ordered Si<sub>0.5</sub>Ge<sub>0.25</sub>Sn<sub>0.25</sub> (#42) by PET-OMAD-S (machine-learned potential) -> energy of formation 0.17 eV/atom
NbTa<sub>3</sub>SeS<sub>11</sub> (#6) by r2SCAN+D3(BJ) -> energy of formation -1.01 eV/atom
NiCoSi<sub>2</sub> (#4) by r2SCAN -> energy of formation -0.46 eV/atom
LaAl (Cmcm) by LDA (remark: doubtful: it includes the strain energy of another functional's geometry) -> energy of formation -0.40 eV/atom
Zn<sub>3</sub>SrBa<sub>3</sub>F<sub>14</sub> (#157) by PBEsol -> energy of formation -3.24 eV/atom
ordered Cd<sub>0.375</sub>Zn<sub>0.625</sub>O (#6) by AM05 -> energy of formation -1.33 eV/atom
Ta2CN (Cmc21) by mBEEF (remark: doubtful: it includes the strain energy of another functional's geometry) -> energy of formation -0.69 eV/atom
SnCu<sub>3</sub>Sb (#11) by HSE06 -> energy of formation 0.04 eV/atom
Ni3Cu (Imm2) by r2SCAN -> energy of formation 0.06 eV/atom
AlMoTi<sub>2</sub> (#123) by HSE06 (remark: doubtful: it includes the strain energy of another functional's geometry) -> energy of formation -0.37 eV/atom
PtIr<sub>2</sub>Sc<sub>4</sub> (#166) by PBEsol -> energy of formation -0.97 eV/atom
Mo<sub>8</sub>V<sub>3</sub> (#12) by r2SCAN+SOC -> energy of formation -0.11 eV/atom